Simulation summary

triclinic Cs23Ti12O35 (space group P1) by hybrid DFT (HSE06) (remark: the magnetic order is undecided) -> maximum local magnetic moment 0.33 Bohr magnetons, net magnetization 0.01 T
BaLaMn2O5 (space group P4/nmm) by r2SCAN+U -> maximum local magnetic moment 3.85 Bohr magnetons, net magnetization 0.00 T, abs((N_↑ − N_↓)/(N_↑ + N_↓)) at E_F 0.00 %, energy of the lowest non-ferromagnetic order relative to the ferromagnetic state -78 meV per magnetic atom
YCoIn2 (space group Imma) by DFT (r2SCAN) (remark: the magnetic order is undecided) -> maximum local magnetic moment 1.94 Bohr magnetons, net magnetization 0.00 T, abs((N_↑ − N_↓)/(N_↑ + N_↓)) at E_F 0.00 %, energy of the lowest non-ferromagnetic order relative to the ferromagnetic state -1 meV per magnetic atom
tetragonal CuCdO2 (space group I4_1/a) by DFT (r2SCAN) (remark: the magnetic order is undecided) -> maximum local magnetic moment 0.63 Bohr magnetons, net magnetization 0.00 T, energy of the lowest non-ferromagnetic order relative to the ferromagnetic state 0.0 meV per magnetic atom
cubic Ti6V9Al (space group Pm-3m) by DFT (r2SCAN) -> maximum local magnetic moment 2.06 Bohr magnetons, net magnetization 0.00 T, abs((N_↑ − N_↓)/(N_↑ + N_↓)) at E_F 0.00 %
CuTa2O6 (space group P21/c) by DFT (r2SCAN) -> maximum local magnetic moment 0.70 Bohr magnetons, net magnetization 0.00 T, energy of the lowest non-ferromagnetic order relative to the ferromagnetic state -2 meV per magnetic atom
tetragonal TiCo8 (space group I4/mmm) by DFT (r2SCAN) -> maximum local magnetic moment 1.80 Bohr magnetons, net magnetization 1.43 T, abs((N_↑ − N_↓)/(N_↑ + N_↓)) at E_F 69 %
PdRuMoO6 (space group P1) by DFT (r2SCAN) (remark: the magnetic order is undecided) -> maximum local magnetic moment 1.09 Bohr magnetons, net magnetization 0.06 T, abs((N_↑ − N_↓)/(N_↑ + N_↓)) at E_F 19 %
LaBeGa (space group P-6m2) by DFT (r2SCAN) -> maximum local magnetic moment 0.10 Bohr magnetons, net magnetization 0.07 T, abs((N_↑ − N_↓)/(N_↑ + N_↓)) at E_F 45 %
Co12Rh3Pt (space group R3m) by DFT (r2SCAN) -> maximum local magnetic moment 2.11 Bohr magnetons, net magnetization 1.62 T, abs((N_↑ − N_↓)/(N_↑ + N_↓)) at E_F 68 %, energy of the lowest non-ferromagnetic order relative to the ferromagnetic state 78 meV per magnetic atom
triclinic KSr2Ni2O6 (space group P1) by r2SCAN+U (remark: the magnetic order is undecided) -> maximum local magnetic moment 1.95 Bohr magnetons, net magnetization 0.16 T, energy of the lowest non-ferromagnetic order relative to the ferromagnetic state -1 meV per magnetic atom
trigonal Na3Nb2Se6 (space group P-31m) by r2SCAN+rVV10 -> maximum local magnetic moment 0.40 Bohr magnetons, net magnetization 0.04 T, abs((N_↑ − N_↓)/(N_↑ + N_↓)) at E_F 100 %, energy of the lowest non-ferromagnetic order relative to the ferromagnetic state 8 meV per magnetic atom
monoclinic HfCuAg2 (space group P2_1/m) by DFT (r2SCAN) (remark: the magnetic order is undecided) -> maximum local magnetic moment 0.13 Bohr magnetons, net magnetization 0.01 T, abs((N_↑ − N_↓)/(N_↑ + N_↓)) at E_F 2 %
monoclinic Au2RuO3 (space group Pm) by DFT (r2SCAN) -> maximum local magnetic moment 1.09 Bohr magnetons, abs((N_↑ − N_↓)/(N_↑ + N_↓)) at E_F 3 %
monoclinic RuTaO5 (space group P2_1/c) by r2SCAN+rVV10 -> maximum local magnetic moment 1.04 Bohr magnetons, net magnetization 0.00 T, energy of the lowest non-ferromagnetic order relative to the ferromagnetic state -141 meV per magnetic atom
tetragonal Ti2Pt3Ag (space group P4/mmm) by DFT (r2SCAN) (remark: the magnetic order is undecided) -> maximum local magnetic moment 0.72 Bohr magnetons, net magnetization 0.00 T, abs((N_↑ − N_↓)/(N_↑ + N_↓)) at E_F 0.00 %, energy of the lowest non-ferromagnetic order relative to the ferromagnetic state -6 meV per magnetic atom
triclinic ZrRuO4 (space group P-1) by DFT (r2SCAN) -> maximum local magnetic moment 1.06 Bohr magnetons, net magnetization 0.01 T, abs((N_↑ − N_↓)/(N_↑ + N_↓)) at E_F 14 %
orthorhombic Sr3AuPO2 (space group Pmm2) by DFT (r2SCAN) (remark: the magnetic order is undecided) -> maximum local magnetic moment 0.02 Bohr magnetons, net magnetization 0.01 T, abs((N_↑ − N_↓)/(N_↑ + N_↓)) at E_F 35 %
orthorhombic K2Co2O5 (space group Cmcm) by DFT (r2SCAN) -> maximum local magnetic moment 2.66 Bohr magnetons, net magnetization 0.00 T, energy of the lowest non-ferromagnetic order relative to the ferromagnetic state -587.9 meV per magnetic atom
orthorhombic Lu2CuNiO5 (space group Pmc2_1) by r2SCAN+U -> maximum local magnetic moment 1.19 Bohr magnetons, net magnetization 0.01 T, abs((N_↑ − N_↓)/(N_↑ + N_↓)) at E_F 49 %, energy of the lowest non-ferromagnetic order relative to the ferromagnetic state -88 meV per magnetic atom
RuWO5 (space group P21/c) by r2SCAN+rVV10 -> maximum local magnetic moment 0.57 Bohr magnetons, net magnetization 0.00 T, energy of the lowest non-ferromagnetic order relative to the ferromagnetic state -28.2 meV per magnetic atom
NiCo2S6 (space group Pbca) by DFT (r2SCAN) (remark: the magnetic order is undecided) -> maximum local magnetic moment 1.25 Bohr magnetons, net magnetization 0.18 T, abs((N_↑ − N_↓)/(N_↑ + N_↓)) at E_F 100 %, energy of the lowest non-ferromagnetic order relative to the ferromagnetic state -3 meV per magnetic atom
orthorhombic NiF2 (space group Pbcn) by r2SCAN+U -> maximum local magnetic moment 1.75 Bohr magnetons, net magnetization 0.00 T, energy of the lowest non-ferromagnetic order relative to the ferromagnetic state -18.1 meV per magnetic atom [experiment: NiF2 (rutile, P42/mnm): ordered moment = 2 μB (for Ni)]
rhombohedral La4Co3Ru (space group R-3m) by DFT (r2SCAN) -> maximum local magnetic moment 1.58 Bohr magnetons, net magnetization 0.00 T, abs((N_↑ − N_↓)/(N_↑ + N_↓)) at E_F 0.00 %, energy of the lowest non-ferromagnetic order relative to the ferromagnetic state -6 meV per magnetic atom
monoclinic CoWO3(CO3) (space group P2_1/c) by r2SCAN+U -> maximum local magnetic moment 2.64 Bohr magnetons, net magnetization 0.00 T, energy of the lowest non-ferromagnetic order relative to the ferromagnetic state -4 meV per magnetic atom
trigonal LiPb4MnTa5S11 (space group P3m1) by r2SCAN+rVV10 -> maximum local magnetic moment 3.85 Bohr magnetons, net magnetization 0.00 T, abs((N_↑ − N_↓)/(N_↑ + N_↓)) at E_F 0.00 %, energy of the lowest non-ferromagnetic order relative to the ferromagnetic state -257 meV per magnetic atom
hexagonal Ti2VGa (space group P-6m2) by DFT (r2SCAN) -> maximum local magnetic moment 1.72 Bohr magnetons, net magnetization 0.00 T, abs((N_↑ − N_↓)/(N_↑ + N_↓)) at E_F 0.00 %, energy of the lowest non-ferromagnetic order relative to the ferromagnetic state -77 meV per magnetic atom
triclinic Cr4O7 (space group P-1) by DFT (r2SCAN) -> maximum local magnetic moment 2.15 Bohr magnetons, net magnetization 1.10 T, abs((N_↑ − N_↓)/(N_↑ + N_↓)) at E_F 100 %, energy of the lowest non-ferromagnetic order relative to the ferromagnetic state 27 meV per magnetic atom
monoclinic Fe2W2O9 (space group C2/c) by hybrid DFT (HSE06) -> maximum local magnetic moment 3.81 Bohr magnetons, net magnetization 0.00 T, energy of the lowest non-ferromagnetic order relative to the ferromagnetic state -245 meV per magnetic atom
orthorhombic Mn2Sc2S5 (space group C222_1) by r2SCAN+rVV10 -> maximum local magnetic moment 4.29 Bohr magnetons, net magnetization 0.00 T, energy of the lowest non-ferromagnetic order relative to the ferromagnetic state -55 meV per magnetic atom
delafossite AgCrO2 by r2SCAN+U -> maximum local magnetic moment 2.47 Bohr magnetons, net magnetization 0.00 T, energy of the lowest non-ferromagnetic order relative to the ferromagnetic state -3.6 meV per magnetic atom
triclinic CrTiO3 (space group P-1) by r2SCAN+U -> maximum local magnetic moment 2.44 Bohr magnetons, net magnetization 0.00 T, energy of the lowest non-ferromagnetic order relative to the ferromagnetic state -14 meV per magnetic atom